r2SCAN run on Ga2MnWO8 [Cmmm] finished: maximum local spin moment = 2.603 μ_B